Computed values

compound, space group, case, functional, remark, result
Pt3BSi8P6, "P1, #1", close pair, r2SCAN+rVV10, doubtful, pair interaction energy E_int (negative values indicate attraction) 0.041 eV
Pb3RhMo12, "Fm-3, #202", -, MS-PBEl, doubtful: it includes the strain energy of another functional's geometry, mixing energy relative to Mo3Rh and Mo3Pb in the Pm-3n structure -1.913 meV atom⁻¹
Ir3Ba2O8, "C2/m, #12", -, r2SCAN+D3(BJ)-ATM, "doubtful: the average over energy may be far from the value at the Fermi level itself, and can even change the other way", N(E) within ~0.4 eV of EF 0.437 states/eV per atom
VZnO3 (100), "Pnma, #62", 7.7 Å film, r2SCAN+D3(BJ), -, magnetic moment per atom 0.20 μB per atom
ZnBeTe2, "I-42d, #122", -, DFT-PBEsol, without LO-TO splitting, highest Γ-point phonon frequency 478 cm⁻¹
NiPt2Si4 (11-20), "R-3m, #166", 9.4 Å film, HSE12s, doubtful: it includes the strain energy of another functional's geometry, E_surf 1.38 J/m²
AlGa2InP4, "P1, #1", "neutral antisite indium on the aluminum sublattice (In_Al), 48-atom cell", DFT-HSE06, -, calculated largest energy gap near the Fermi level 2.007 eV; calculated ε(lowest unoccupied) − ε(highest occupied) 2.007 eV
Al2Cs2P2S (010), "C2/m, #12", 4.0 Å film, r2SCAN+SOC, -, ionisation energy 3.44 eV
Co4Zr3Ge4, "Immm, #71", -, DFT-PBEsol, -, transverse elastic wave velocity in the polycrystal 3.376 km s⁻¹; elastic Debye temperature θD 458.9 K
GaTi2C MAX phase (11-20), -, 7.6 Å film, DFT-r2SCAN, -, E_surf 2.52 J/m²
Ir2CaSiGe, "P4/nmm, #129", -, r2SCAN-L, doubtful: it includes the strain energy of another functional's geometry, formation energy per atom -0.78 eV per atom
Pt6Te7I, "R3m, #160", far pair, HISS, doubtful: it includes the strain energy of another functional's geometry, pair interaction energy E_int (negative values indicate attraction) -0.282 eV